Computed values

With r2SCAN+rVV10, we obtain for the band of the antisymmetric deformation of SiH3 bonded to Si (4 modes per cell) at the reacting site after the step Si2H6(g) → SiH3* + SiH3* (at the two atoms of one dimer (bare Si and bare Si)) on (001) face of silicon (2×1 structure, rest of the surface covered with H) (computational cell 2.4 nm² in area) (remark: not checked against measurements; this method's intensities are noisy on Si and Ge, and weak ones by twofold or more; the product may have lower forms) an IR band intensity per simulation cell (electric field along the surface normal) of 3.6 km/mol. With rev-vdW-DF2, we obtain for the band of the bend of OH bonded to Si (mixed with the Si-O stretch of OH bonded to Si; motion of the slab's own bonds; 4 modes per cell) at the reacting site before the step O-H* + SiMe2(NMe2)2 → O-SiMe(NMe2)2* + CH4 on alpha-cristobalite SiO2 (101) surface carrying 4.9 × 10¹⁴ single silanols/cm² (computational cell 1.6 nm² in area) (remark: not checked against measurements) an IR band intensity per simulation cell (electric field along the surface normal) of 88 km/mol.